Simulation summary

According to PBEsol+SOC, MnCoNi2Te8 (space group C2/m) (remark: not the ground state) has an electronic density of states near the Fermi level (within about 0.4 eV) of 0.583 states/eV per atom, a largest single-site spin moment (m_max) of 2.941 μ_B and a magnitude of the largest atomic orbital magnetic moment of 0.064 μ_B.
According to LDA (VWN), A15 InNb3 has an electronic density of states near the Fermi level (within about 0.4 eV) of 1.368 states/eV per atom.
According to DFT-r2SCAN, Al8La3Ca (space group #156) has an electronic density of states near the Fermi level (within about 0.4 eV) of 0.560 states/eV per atom.
At the r²SCAN+rVV10 level, SnNbO4 (space group #198) shows an electronic density of states near the Fermi level (within about 0.4 eV) of 0.198 states/eV per atom.